DFT results

Crystal & Symmetry & Case & Method & Remark & Result \\
\hline
Mg2Zn2S3Se & P3m1 & - & LDA & doubtful: it includes the strain energy of another functional's geometry & formation energy -1.13 eV per atom \\
rhombohedral ordered Hf0.25Ti0.75N & R-3m, no. 166 & [0001] axis strained uniaxially by +2% & GFN1-xTB (tight binding) & - & volume 9.5 Å³ per atom \\
monoclinic K3Mn2O2F7 & C2/c, no. 15 & - & r²SCAN & - & magnetic moment 0.43 μB per atom \\
trigonal Sn4Si3C & P3m1, no. 156 & - & PET-MAD-S 1.6 (machine-learned potential) & - & formation energy 0.66 eV per atom \\